Crystal; Case; Method; Remark; net growth per cycle of aluminum at a deposition temperature of 100 °C [atoms/nm²]; net growth per cycle of ruthenium at a deposition temperature of 100 °C [atoms/nm²]
thermal ALD of RuAl on Al/Ru-terminated RuAl(110) from Ru(EtCp)2, then Al(CH3CH(CH2)CH3)3; doses: 10 Pa for 2 s then 100 Pa for 10 s, with 5 s purges; a mean-field microkinetic model on rev-vdW-DF2 (worse than guessing on published processes); "this model missed its lab check; the model has no sink for the precursor's carbon, so any that stays limits growth; no growth of RuAl, with solid C favoured; that may be false, as this functional puts deposition too far uphill; not yet steady"; 0.046; 0.00